First-principles data

Compound  Symmetry  System  Theory  Remark  Result
epsilon-SnCu3  Pmmn  -  optB86b-vdW  -  electronic density of states near the Fermi level (within about 0.2 eV) 0.267 states/eV per atom
silver aluminate (AgAlO2)  Pna21  -  r2SCAN+D3(BJ)  doubtful: it includes the strain energy of another functional's geometry  formation enthalpy -2.15 eV per atom
Sr2KO6I  R-3  -  SevenNet-l3i5 (machine-learned potential)  -  C44 16.90 GPa; Poisson's ratio (Hill) 0.305; longitudinal wave velocity of the polycrystalline aggregate 4.157 km/s; transverse acoustic velocity v_T in polycrystalline form 2.201 km/s; Debye temperature derived from elastic moduli 289.4 K
Ru3As2  P-3m1  -  HSE  -  formation enthalpy -0.27 eV per atom
Ga2CuAgSe4  I-42m  -  GGA-PBEsol  without LO-TO splitting  top zone-centre optical mode 254 cm-1
CuCe2O4  Cmce  -  GGA-PBEsol  without LO-TO splitting  top zone-centre optical mode 595 cm-1
1T-TiSe2  P-3m1  +1.2% uniaxial strain along [1-100]  rVV10  -  electronic density of states near the Fermi level (within about 0.2 eV) 0.338 states/eV per atom; Fermi velocity averaged over the Fermi surface 3.197 10⁵ m/s; energy difference ΔE with respect to the unstrained lattice 0.971 meV atom⁻¹; σ_uniaxial (tensile > 0) 1.177 GPa
CoFe2Ge  P4/mmm  +1% (100) biaxial strain  GGA-PBEsol  without LO-TO splitting  top zone-centre optical mode 290 cm-1
Ba2AgAuO4  C2/m  -  GGA-PBEsol  -  effective mass of electrons 0.62 m₀
Ca2KRbAs2  P4mm  -  r²SCAN  -  formation enthalpy -1.04 eV per atom
LaIr3Pt2  P6/mmm  -  HSE  -  calculated band gap 0.00 eV
Nb3Au  Pm-3n  -1.5% biaxial strain in the (111) plane  GGA-PBEsol  -  electronic density of states near the Fermi level (within about 0.2 eV) 1.339 states/eV per atom; energy difference ΔE with respect to the unstrained lattice 5.155 meV atom⁻¹; mean in-plane stress σ_∥ (positive = tensile) -3.469 GPa
Ru2MoTi  Cmcm  -  HISS  -  calculated band gap 0.00 eV
Cu3Ag2Ge  R-3m  -  GGA-PBEsol  -  room-temperature resistivity 11.7 μΩ·cm
LiGeSb  P63mc  -  r²SCAN  -  ρ_calc 4.612 g/cc; mean nearest-neighbor separation 2.751 angstrom; lattice constant a 4.013 angstrom; lattice constant c 10.40 angstrom; avg. NN distance at the Li site (7 neighbors) 3.011 angstrom
Al3InAs3P  P3m1  -  GGA-PBEsol  -  formation enthalpy -0.38 eV per atom
CdBe4Te5  I-4m2  -  HISS  -  lowest zone-center optical phonon frequency (negative if imaginary) 44.43 cm-1
GaZn2LiS4  I-42m  at p = 15 GPa  GGA-PBEsol  -  total (electronic + ionic) dielectric constant 7.6
Zn4SrBa  Immm  -  r2SCAN+rVV10  -  calculated band gap 0.00 eV
Rh3Ti  Pm-3m  +1.5% [111] uniaxial strain  r²SCAN  -  lowest zone-center optical phonon frequency (negative if imaginary) 161.5 cm-1
hcp palladium  -  -  vdW-DF3-opt1  -  lowest zone-center optical phonon frequency (negative if imaginary) 69.90 cm-1
Si3C  C2/m  -1.5% (001) biaxial strain  Tersoff (force field)  -  energy difference ΔE with respect to the unstrained lattice 4.662 meV atom⁻¹; mean in-plane stress σ_∥ (positive = tensile) -3.496 GPa
GaCdZr6  Pm-3  -  WC  -  electronic density of states near the Fermi level (within about 0.2 eV) 0.605 states/eV per atom
VK2I3F  Immm  -  r²SCAN  -  V/N 32.1 Å³ per atom